Calculations on HfPo (F-43m) with OFR2 yield a DOS within ~0.2 eV of E_F of 1.946 states/eV per atom and an energy relative to the NiAs-type phase of 835.6 meV/atom.
Calculations on tetragonal Nb5WCo4 (P4/mmm, tetragonal) (on the lattice of Nb5WMo4) with PBEsol yield a DOS within ~0.2 eV of E_F of 0.757 states/eV per atom, a spin polarization near E_F of 36.84 % and a largest single-site spin moment (m_max) of 1.550 μB.
With revTPSS, we obtain for monoclinic FePd2Ni (P2/m, monoclinic) (at 8 GPa) a DOS within ~0.2 eV of E_F of 0.888 states/eV per atom, an average Fermi velocity of 3.260 10⁵ m/s, a spin polarization near E_F of -68.08 % and a largest single-site spin moment (m_max) of 3.035 μB.
With r2SCAN, we obtain for cubic MgCoIrSn (F-43m, cubic) a DOS within ~0.2 eV of E_F of 0.446 states/eV per atom, an average Fermi velocity of 5.911 10⁵ m/s, a spin polarization near E_F of -3.25 %, a Hill shear modulus of 60.47 GPa, an aggregate Young's modulus Y (VRH) of 158.5 GPa and a single-crystal elastic constant C11 of 179.9 GPa.
With vdW-DF, we obtain for GeSi6C3 (R3m) a DOS within ~0.2 eV of E_F of 0.189 states/eV per atom.
Calculations on CrB-type MoB (+1.6% uniaxial strain along [010], other dimensions held) with r2SCAN (remark: doubtful: the k-mesh, or the interpolation on it, may be too coarse) yield a DOS within ~0.2 eV of E_F of 0.450 states/eV per atom and an average Fermi velocity of 5.838 10⁵ m/s.
With mBEEF, we obtain for Hf2VCr2N5 (R3m) a DOS within ~0.2 eV of E_F of 0.475 states/eV per atom, a spin polarization near E_F of 35.09 % and a largest single-site spin moment (m_max) of 2.296 μB.
Calculations on Sr2FeCrSe6 (Fm-3m) with PBEsol yield a DOS within ~0.2 eV of E_F of 0.931 states/eV per atom, a spin polarization near E_F of 15.28 % and a largest single-site spin moment (m_max) of 2.789 μB.
Calculations on orthorhombic NiAg3O6 (Cmmm, orthorhombic) with r2SCAN yield a DOS within ~0.2 eV of E_F of 0.612 states/eV per atom.
With OFR2, we obtain for orthorhombic PdO2F (C222_1, orthorhombic) (-3% biaxial strain in the (010) plane) a DOS within ~0.2 eV of E_F of 0.471 states/eV per atom.
Calculations on cubic PbTi2HfO6 (Fm-3m, cubic) (at 8 GPa) with PBEsol+SOC (remark: doubtful) yield a DOS within ~0.2 eV of E_F of 0.466 states/eV per atom and a largest single-site spin moment (m_max) of 0.591 μB.
Calculations on Zr6CrSb2 (P-62m) (-1.5% uniaxial strain along [1-100]) with HSE06 yield a DOS within ~0.2 eV of E_F of 0.500 states/eV per atom, an E(ε) − E(0) of 1.817 meV/atom and a σ_uniaxial (tensile > 0) of -1.359 GPa.
Calculations on tetragonal RuSn2 (I4/mcm, tetragonal) with rSCAN yield a DOS within ~0.2 eV of E_F of 0.602 states/eV per atom.
With r2SCAN, we obtain for hexagonal UCoAl (P-62m, hexagonal) a DOS within ~0.2 eV of E_F of 0.787 states/eV per atom, a spin polarization near E_F of 15.39 % and a largest single-site spin moment (m_max) of 1.844 μB.
Calculations on cubic IrCo (Pm-3m, cubic) (on the lattice of IrAl) with HSE06 yield a DOS within ~0.2 eV of E_F of 0.302 states/eV per atom, a spin polarization near E_F of -64.13 %, a Hill shear modulus of 119.1 GPa, an aggregate Young's modulus Y (VRH) of 309.8 GPa, a single-crystal elastic constant C11 of 342.6 GPa and a single-crystal elastic constant C12 of 217.7 GPa.
Calculations on hexagonal InTa3Bi5 (P6/mmm, hexagonal) (on the lattice of InTi3Bi5) with rMS-RPBEl (remark: doubtful) yield a DOS within ~0.2 eV of E_F of 0.524 states/eV per atom.